Computed values

Crystal & Case & Theory & Remark & Result \\
\hline
H atom transfer from adsorbed CH$_{3}$CH(CH$_{3}$)NCH$_{2}$ to the Al-terminated NiAl(100) surface, leaving CH$_{3}$CH(CH$_{3}$)NCH* & - & RPBE//rev-vdW-DF2 & - & activation barrier relative to the adsorbed reactant 0.62 eV; saddle-point energy with respect to the gaseous reactant -1.04 eV \\
reaction Ni(iPr-amd)2* → Ni(CH3CH(CH3)NC(CH2)NCH(CH3)CH3)(iPr-amd)* + H* on Ni/Si-terminated NiSi(111) precovered with 0.6 iPr-amd per nm² & 1.54 nm² cell, iPr-amd: N,N'-diisopropylacetamidinate & RPBE//rev-vdW-DF2 & the surface itself rearranges; the reactant is unbound in this method, so this means little & activation barrier relative to the adsorbed reactant 1.38 eV \\
MoOCl$_{3}$* dissociation to MoCl$_{3}$* + O* on Cl/Mo(110) with 8.0 Cl atoms/nm² & 1.12 nm² cell & optB88-vdW//rev-vdW-DF2 & the same calculation in rev-vdW-DF2 missed its lab check on clean surfaces' barriers; the layer rearranges into a higher form than its reference, and a lower one may exist & activation barrier relative to the adsorbed reactant 0.87 eV; saddle-point energy with respect to the gaseous reactant -0.07 eV; TS energy shift, covered minus clean surface, gas-referenced 4.68 eV \\
surface reaction CFO_ads → CO_ads + F_ads on single-crystal Pt(111) & - & RPBE//rev-vdW-DF2 & - & activation barrier relative to the adsorbed reactant 0.39 eV \\
CH$_{3}$C(C)(O)O(a) → CH$_{3}$C(O)O(a) + C(a) on the iridium (100) surface & - & rev-vdW-DF2 & this method missed its lab check & activation barrier relative to the adsorbed reactant 0.39 eV \\
Ru(CO)$_{4}$* → Ru(CO)$_{3}$* + CO* on NH/Ru(0001) (NH precoverage = 7.9 nm⁻²) & 1.02 nm² cell & r2SCAN+rVV10//rev-vdW-DF2 & the same calculation in rev-vdW-DF2 missed its lab check on clean surfaces' barriers; a ligand is bound by another atom than usual; the layer rearranges into a higher form than its reference, and a lower one may exist & activation barrier relative to the adsorbed reactant 0.36 eV \\
surface reaction Rh(hfac)(CO)(ads) → Rh(CO)(ads) + hfac(ads) on Rh(100) & hfac: hexafluoroacetylacetonate & optB88-vdW//rev-vdW-DF2 & the same calculation in rev-vdW-DF2 missed its lab check & activation barrier relative to the adsorbed reactant 1.17 eV \\
breakdown of Hf(NH$_{2}$)(HF)F$_{3}$ already adsorbed on Hf/N-terminated HfN(100) into Hf(NH$_{2}$)F$_{3}$* and HF* & - & r2SCAN+rVV10//rev-vdW-DF2 & the same calculation in rev-vdW-DF2 missed its lab check; freeing the products takes more than this barrier; a reactant or product has no intact minimum & activation barrier relative to the adsorbed reactant 0.34 eV \\
reaction CoCp(CO)2* → Co(cyclo[CCHCHCHCH])(CO)2* + H* on Si-terminated CoSi2(111) precovered with 6.1 I per nm² & 1.49 nm² cell & RPBE//rev-vdW-DF2 & the layer rearranges into a higher form than its reference, and a lower one may exist; the search may have missed a lower arrangement of the layer; the reactant is unbound in this method, so this means little & activation barrier relative to the adsorbed reactant 3.30 eV \\
reaction NiCp(NO)* → Ni(cyclo[CCHCHCHCH])(NO)* + H* on Ni-terminated δ-Ni2Si(100) (axes b < a < c) precovered with 5.7 CH3 per nm² & 1.05 nm² cell & rev-vdW-DF2 & this method missed its lab check on clean surfaces' barriers; the layer rearranges into a higher form than its reference, and a lower one may exist & activation barrier relative to the adsorbed reactant 1.43 eV; saddle-point energy with respect to the gaseous reactant -0.04 eV \\
reaction Al(N(CH3)2)2I* → Al(N(CH3)2)I* + N(CH3)2* on Al/Cu-terminated η2-CuAl(001) (axes b < c < a) & - & RPBE//rev-vdW-DF2 & the barrier may be too low, as DFT didn't follow the whole path & activation barrier relative to the adsorbed reactant 0.96 eV; saddle-point energy with respect to the gaseous reactant -0.65 eV \\
surface reaction SiH$_{3}$N(CH$_{3}$)$_{2}$* → N(CH$_{3}$)$_{2}$* + SiH$_{3}$* over Si-terminated tetragonal WSi$_{2}$(112) pre-covered by 9.6 adsorbed CO per square nanometre & 1.24 nm² cell & r2SCAN+rVV10//rev-vdW-DF2 & the same calculation in rev-vdW-DF2 missed its lab check on clean surfaces' barriers; the surface itself rearranges; the layer rearranges into a lower form than its reference; an adsorbed state may be short-lived; the layer has a lower arrangement that the search missed; counts from the reactant's rearranged layer; the top may be too high, as its layer is in a higher form than the reactant's; the search may have missed a lower arrangement of the layer; may include a further rebuilding of the surface; the layer is metastable & activation barrier relative to the adsorbed reactant 1.35 eV \\
scission of Mo(CO)6* into Mo(CO)5* and CO* on Si-terminated MoSi2 (112) in its tetragonal form, precovered with 3.6 N(CH3)2 per nm² & 1.65 nm² cell & rev-vdW-DF2 & this method missed its lab check on clean surfaces' barriers & activation barrier relative to the adsorbed reactant 1.59 eV; saddle-point energy with respect to the gaseous reactant 1.19 eV \\
reaction Ni(CH2CHCH2)(Cp)* → Ni(CH2CHCH2)* + (Cp)* on Si-terminated NiSi2(111) precovered with 5.2 H per nm² & 1.15 nm² cell & rev-vdW-DF2 & this method missed its lab check on clean surfaces' barriers; DFT didn't follow the whole path & activation barrier relative to the adsorbed reactant 0.53 eV; saddle-point energy with respect to the gaseous reactant -1.02 eV \\
reaction Al(CH3)* → Al* + CH3* on Al-terminated Al3Ti(110) precovered with 10.7 C per nm² & 1.4 nm² cell & RPBE//rev-vdW-DF2 & the surface itself rearranges; the layer has a lower arrangement that the search missed; the saddle has no imaginary mode on a rigid slab; may include a further rebuilding of the surface & activation barrier relative to the adsorbed reactant 0.69 eV \\
Al(N(CH$_{3}$)$_{3}$)* → Al* + N(CH$_{3}$)$_{3}$* on Al/Ru-terminated RuAl(110) & - & r2SCAN+rVV10//rev-vdW-DF2 & the same calculation in rev-vdW-DF2 missed its lab check; the slab's lower magnetic state isn't used & activation barrier relative to the adsorbed reactant 0.89 eV \\
Al(C$_{2}$H$_{5}$)F* splitting into AlF* and C$_{2}$H$_{5}$* on the (110) facet of D0₂₃-ZrAl$_{3}$, Al-terminated & - & RPBE//rev-vdW-DF2 & - & activation barrier relative to the adsorbed reactant 0.51 eV \\
the reaction MoOI* → MoI* + O* on Si-terminated Mo5Si3(110) & - & r2SCAN+rVV10//rev-vdW-DF2 & the same calculation in rev-vdW-DF2 missed its lab check & activation barrier relative to the adsorbed reactant 0.48 eV \\
the reaction TiCl4* → TiCl3* + Cl* on Si/Ti-terminated Ti5Si3(0001) & - & RPBE//rev-vdW-DF2 & the program warned about an electronic state; it probably has a faster way to split & activation barrier relative to the adsorbed reactant 0.12 eV; saddle-point energy with respect to the gaseous reactant -1.26 eV \\
reaction Co(iPr-amd)2* → Co(CH3CH(CH2)NC(CH3)NCH(CH3)CH3)(iPr-amd)* + H* on Co/Si-terminated CoSi(100) precovered with 20.5 Co per nm² & 1.56 nm² cell, iPr-amd: N,N'-diisopropylacetamidinate & r2SCAN+rVV10//rev-vdW-DF2 & the same calculation in rev-vdW-DF2 missed its lab check on clean surfaces' barriers; the energy of spin polarization is rev-vdW-DF2's; the slab's lower magnetic state isn't used; may be off by tenths of an eV, from the treatment of spin; may be bound too weakly, as this method favours another spin & activation barrier relative to the adsorbed reactant 0.59 eV \\
reaction IrCl(CO)* → IrCl* + CO* on Al/Ir-terminated IrAl(110) precovered with 4.9 I per nm² & 1.02 nm² cell & RPBE//rev-vdW-DF2 & - & activation barrier relative to the adsorbed reactant 1.83 eV; E$_{TS}$ − E(separately adsorbed products) 1.99 eV; TS energy shift, covered minus clean surface, gas-referenced 1.46 eV \\